First-principles data

According to harmonic transition-state theory on r²SCAN+rVV10//rev-vdW-DF2, dissociation of adsorbed AlH$_{2}$Br into AlH$_{2}$* and Br* on Al-terminated ZrAl$_{3}$(110) (D0₂₃ structure) (remark: the same calculation in rev-vdW-DF2 missed its lab check on barriers) has a log10 of the forward rate constant in s⁻¹ (200 °C) of 9.7, a log10 of the forward rate constant in s⁻¹ (300 °C) of 10.3, a log10 of the forward rate constant in s⁻¹ (400 °C) of 10.7, a log10 of the backward rate constant in s⁻¹ (300 °C, per site at unit coverages) of 10.9 and a log10 of the reaction probability per collision from the gas (300 °C) of 0.0.
According to DD-PBE0 on HSE06 geometries, zirconium at the hafnium position next to an oxygen interstitial in monoclinic hafnium(IV) oxide (charge -1, spin 1/2, about C1 symmetry, nucleus: Hf with 8 O at 2.06 to 2.31 Å, 2.1 Å from the atom with the most spin) (remark: this charge is never the stable one) has a net spin on the atom (in its Voronoi cell) of -0.015 electrons.
At the r²SCAN+rVV10 level, the reaction As-As + HCl → As-Cl + H-As of one molecule with one As-As bond in a-As$_{2}$Se$_{3}$ (at one 2.52 Å bond picked as typical, with the attacked As bonded to 2 Se and 1 As, and the leaving As to 2 Se and 1 As at angles of 93° and 106° to the bond, before the molecule comes) (remark: a learned potential made the glass) shows a Bader charge of the attacked As of 0.33 e and a Bader charge of the leaving As of 0.30 e.
At the rev-vdW-DF2 level, solid Ti(C6H10NO2)2(OtBu)2 (C6H10NO2 has SMILES CC([O-])=CC(=O)N(C)C) (molecular crystal, space group C2/c, 2 formula units per primitive cell) shows a lowest optical phonon wavenumber at Γ of 25 cm-1.